rev-vdW-DF2 predicts that ZrPtS4 (space group P2/m) has a calculated bandgap of 0.56 eV. PBE+D3(BJ) gives alpha-stannous oxide (space group P4/nmm) (+1.2% (001) biaxial strain) an εzz (z normal to the (001) plane) of -0.825 %. GGA-PBE predicts that Ga4P3As (space group Amm2) (pressurized to 3 GPa) has a hole eff. mass (directional harmonic avg.) of 0.181 mₑ. r²SCAN+rVV10 predicts that HfZrSn2S8 (space group C2/m) (remark: doubtful: it includes the strain energy of another functional's geometry) has a formation enthalpy of -1.17 eV atom⁻¹.